DFT results

We ran transition-state theory on r²SCAN+rVV10 on the reaction [C8H20NSi]* + Hf(NMe2)4 → NMe2* + [C8H20NSi]Hf(NMe2)3* (Hf(NMe2)4 = tetrakis(dimethylamido)hafnium) at a full inhibitor layer of butyl(dimethylamino)dimethylsilane (bound by SiMe2(nBu)(NMe2) → SiC8H20N* + ½ H2; 1.9 per nm²), less one molecule per cell, on bare Ru(0001) (1.57 nm² cell, gas at 10 Pa) (remark: not checked against measurements; from a constrained structure, not a true saddle; the product can fall back, so it assumes a further step that takes 1 s; with estimated vibrations) and found that its common logarithm of the net per-site reaction rate in s⁻¹ at 150 °C, competition from other reactions ignored is -22.0, its common logarithm of the net per-site reaction rate in s⁻¹ at 250 °C, competition from other reactions ignored is -17.9 and its common logarithm of the net per-site reaction rate in s⁻¹ at 350 °C, competition from other reactions ignored is -15.2.
When the reaction [C4H9S]* + MoO2Cl2 → Cl* + [C4H9S]MoO2Cl* at a full inhibitor layer of butanethiol (bound by BuSH + OH* → C4H9S* + H2O; 3.8 per nm²), less one molecule per cell, on hydroxylated monoclinic HfO2(-111), with 2.3 terminal OH and 2.3 bridging OH per nm² (1.31 nm² cell, gas at 10 Pa) is calculated with transition-state theory on optB88-vdW//r²SCAN+rVV10 (remark: not checked against measurements; from a constrained structure, not a true saddle; in the adsorbed product the ligand only bridges to the surface; the product can fall back, so it assumes a further step that takes 1 s; the separated products may be too high; with estimated vibrations), the common logarithm of the net per-site reaction rate in s⁻¹ at 250 °C, competition from other reactions ignored is -1.4, the common logarithm of the net per-site reaction rate in s⁻¹ at 400 °C, competition from other reactions ignored is -1.5 and the common logarithm of the net per-site reaction rate in s⁻¹ at 550 °C, competition from other reactions ignored is -3.5.